Simulation summary

Within PBEsol, CsZnGaF6 [P312, no. 149] is found to have a lowest zone-centre optic mode frequency (negative when imaginary) of 56.62 cm^-1, an average high-frequency dielectric constant of 2.132, an isotropically averaged refractive index n(λ → ∞) of 1.460 and an optical birefringence (extraordinary minus ordinary) of -0.025.

Within MACE-MPA-0+D3(BJ) (machine-learned potential), Zn2SSe [P-4m2] is found to have a volume of 21.1 A^3/atom.

Sc2Pd2LiAu [Amm2] was studied in WC, where its calculated bandgap equals 0.00 eV.

Within r2SCAN, Ba2CaB2O6 [R-3m, no. 166] is found to have a ρ of 4.707 g/cc, a mean nearest-neighbour distance of 1.729 angstrom, a lattice parameter a of 5.501 angstrom, a unit-cell edge length c of 17.46 angstrom and a mean distance d_avg of the 6 nearest atoms from the Ca site of 2.313 angstrom.

Within HSE06, Nb4CN2 [I-4m2, no. 119] is found to have a volume of 11.9 A^3/atom.

Within PBEsol, Sc3Zr3Ru3Cu2Pt [Imm2, no. 44] is found to have a bulk modulus B of 154 GPa.

Within PET-OMat-S (machine-learned potential), Sc9NiPd2 [Immm] is found to have a volume of 20.9 A^3/atom.

CaSn2S3 [I4/mmm, no. 139] was studied in LDA (remark: without LO-TO splitting), where its highest Γ-point phonon frequency equals 229 cm^-1.

Lu2In3Ga3N8 [P3m1, no. 156] was studied in PET-MAD-S 1.6 (machine-learned potential), where its G_Hill equals 55.15 GPa, its Young's modulus (Voigt–Reuss–Hill average) equals 147.1 GPa, its C11 equals 229.2 GPa, its C12 equals 104.1 GPa, its C13 equals 102.2 GPa and its C33 equals 251.4 GPa.

CrFe4Ni [F-43m, no. 216] was studied in r2SCAN (remark: without LO-TO splitting), where its highest Γ-point phonon frequency equals 434 cm^-1.

cadmium cyanamide [R-3m, no. 166] (shear strain of +1.2% between the [11-20] and [1-100] directions) was studied in r²SCAN+D3(BJ), where its strain energy Es equals 0.179 meV per atom and its τ_shear equals 0.366 GPa.

MgNb2O2F8 [C2/m] was studied in r²SCAN+D3(BJ), where its volume equals 15.6 A^3/atom.